Computed values

reduced-density amorphous InGaZnO4 (ρ = 5.24 g cm⁻³), Ga atom (bonded to 4 O; 3.80 Å from the defect) at interstitial H (charge -1; as a hydroxyl; nearest metals Ga at 2.5 Å, In at 2.6 Å, In at 2.8 Å, In at 2.8 Å and In at 3.1 Å) by LAK on r2SCAN geometries (remark: such values missed their lab check; a learned potential made the glass; metals trap two of the electrons, and in HSE06 such forms are almost never as stable as charge +1) => C_Q (e²qQ/h) of ⁷¹Ga -13.6 MHz